Computed values

Compound; Symmetry; expt.; Method; Result
Zr7N8; P-1; -; r2SCAN+rVV10; "crystallographic density Dx 6.61 g/cm³; energy relative to competing phases 6 meV/atom; cohesive energy per atom 7.30 eV/atom; total density of states (TDOS) at EF 0.23 per eV per atom"
nitrosyl fluoride; P212121; NOF (solid): density 1.719 g/cm³; r2SCAN+rVV10; "crystallographic density Dx 2.03 g/cm³; energy relative to competing phases -14 meV/atom; cohesive energy per atom 3.32 eV/atom"